{"formula": "Cu2PuO2(PO4)2", "sg": "C2/m", "xc": "r2SCAN+U", "field gradient Vzz (Cu) [×10²¹ V/m²]": -14.8, "field gradient's asymmetry (Cu)": 0.15, "quadrupole coupling size (Cu) [MHz]": 78.7, "highest NQR line (Cu) [MHz]": 39.5, "field gradient Vzz (P) [×10²¹ V/m²]": -2.57, "field gradient's asymmetry (P)": 0.61}
{"formula": "CaLaIr intermetallic", "sg": "Pnma", "xc": "r²SCAN", "field gradient Vzz (Ca) [×10²¹ V/m²]": 0.97, "field gradient's asymmetry (Ca)": 0.93, "quadrupole coupling size (Ca) [MHz]": 0.959, "highest NQR line (Ca) [MHz]": 0.186, "field gradient Vzz (La) [×10²¹ V/m²]": -6.30, "field gradient's asymmetry (La)": 0.89}
{"formula": "Ag3Ni2RhO6", "sg": "C2/m", "xc": "r2SCAN+U", "field gradient Vzz (Ni) [×10²¹ V/m²]": -0.82, "field gradient's asymmetry (Ni)": 0.08, "quadrupole coupling size (Ni) [MHz]": 3.22, "highest NQR line (Ni) [MHz]": 1.61}
{"formula": "LiCoGeO4", "sg": "Imma", "xc": "r2SCAN+U", "field gradient Vzz (Li) [×10²¹ V/m²]": -0.006, "field gradient's asymmetry (Li)": 0.39, "quadrupole coupling size (Li) [MHz]": 0.0057, "highest NQR line (Li) [MHz]": 0.0029, "field gradient Vzz (Co) [×10²¹ V/m²]": 1.15, "field gradient's asymmetry (Co)": 0.12}
{"formula": "Cm3Si2S8I", "sg": "C2/c", "xc": "r²SCAN", "field gradient Vzz (Si) [×10²¹ V/m²]": -0.99, "field gradient's asymmetry (Si)": 0.32, "field gradient Vzz (I) [×10²¹ V/m²]": -22.5, "field gradient's asymmetry (I)": 0.28, "quadrupole coupling size (I) [MHz]": 374, "highest NQR line (I) [MHz]": 111}
{"formula": "Zr2Ta3Fe intermetallic", "sg": "R-3m", "xc": "r²SCAN", "field gradient Vzz (Zr) [×10²¹ V/m²]": -2.90, "field gradient's asymmetry (Zr)": 0.00, "quadrupole coupling size (Zr) [MHz]": 12.4, "highest NQR line (Zr) [MHz]": 3.71, "field gradient Vzz (Ta) [×10²¹ V/m²]": 7.29, "field gradient's asymmetry (Ta)": 0.91}
{"formula": "Zr4SiAs", "sg": "P4/mcc", "xc": "r²SCAN", "field gradient Vzz (Zr) [×10²¹ V/m²]": 1.95, "field gradient's asymmetry (Zr)": 0.45, "quadrupole coupling size (Zr) [MHz]": 8.30, "highest NQR line (Zr) [MHz]": 2.40, "field gradient Vzz (Si) [×10²¹ V/m²]": 4.83, "field gradient's asymmetry (Si)": 0.00}
{"formula": "Ta6IrSn", "sg": "Pm-3", "xc": "r²SCAN", "field gradient Vzz (Ta) [×10²¹ V/m²]": -14.7, "field gradient's asymmetry (Ta)": 0.85, "quadrupole coupling size (Ta) [MHz]": 1129, "highest NQR line (Ta) [MHz]": 223, "field gradient Vzz (Ir) [×10²¹ V/m²]": 0.00, "field gradient Vzz (Sn) [×10²¹ V/m²]": 0.00}